Calculated properties

Pu2Ga3Al (P63/mmc) by DFT-r2SCAN -> volume 19.5 Å³/atom
Sc5CN4 (#87), (001) surface by DFT-r2SCAN -> surface energy 1.41 J/m2
Mn2ZnN (Cmcm) by r2SCAN, harmonic -> top of the phonon spectrum by r2SCAN 607 cm⁻¹, lowest phonon among the waves that double the cell (negative if imaginary) by r2SCAN 48 cm⁻¹, ratio of the lowest phonon gap's upper edge to its lower (1 if there is no gap) by r2SCAN 1.38, harmonic heat capacity per volume at 298 K by r2SCAN 3.033 MJ/(m³·K)
GeAs4O12 (#60) by HSEsol -> net moment 0.00 μB/atom
Al6Mn6Tm (#44) by DFT-r2SCAN -> volume 15.4 Å³/atom
tungsten digermanide (#62) by revTPSS -> density 11.78 g/cm³, states at Fermi level 0.13 per eV per atom; vs experiment: WGe2 (MoSi2 type, I4/mmm): density 12.1 g/cm³ (X-ray density, Ge-rich limit of homogeneity range, X-ray powder diffraction)
schafarzikite-type MgSb2O4 by DFT-HSE06 -> net moment 0.00 μB/atom
tantalum(III) nitride (#189) by r2SCAN, harmonic -> top of the phonon spectrum by r2SCAN 712 cm⁻¹, lowest phonon among the waves that double the cell (negative if imaginary) by r2SCAN 106 cm⁻¹, ratio of the lowest phonon gap's upper edge to its lower (1 if there is no gap) by r2SCAN 2.18, harmonic heat capacity per volume at 298 K by r2SCAN 2.614 MJ/(m³·K)